DFT results

compound & system & method & remark & energy of the final state relative to the neutral dangling bond alone, H2 in the gas and a hole at the valence edge of Si [eV] \\
\hline
Si₄O₅N₂ on (001) silicon & Si dangling bond (backed by three Si, a centre of the Pb family) near the interface, 0.9 Å into the Si from interface 1, total charge +1, reaction: among the atoms of Si-H + H in a bond of the channel, a step that breaks Si-H and Si-H and forms Si-Si and H-H & HISS & one path at one site in one model; the H2 is bound to the site; the end differs between HSE06 and r2SCAN; the same calculation in HSE06 missed its lab check & 0.09 \\
dangling bond on a silicon atom with two Si and one O nearest neighbors, in the vicinity of the Al₂O₃/Si(001) interface & 0.6 Å into the Si from interface 1, the upper (001) face of Si against Al2O3, total charge +1, reaction: Si-H + H on an anion → bare Si + H2 & HSE06 & one path at one site in one model; the end is hardly a minimum; this method missed its lab check & -0.36 \\